Computed values

r²SCAN predicts that BaSbPO2 in No. 123 has a bulk elastic modulus of 93 GPa.